We ran DFT-PBEsol on HfSiC₂ (space group P3m1, no. 156) and found that its C33 is 235.8 GPa, its C44 is 43.86 GPa, its ν (Hill average) is 0.339, its longitudinal sound speed in the polycrystalline material is 5.860 km s⁻¹, its shear sound speed (polycrystalline) is 2.891 km s⁻¹ and its θ_D^el is 410.5 K.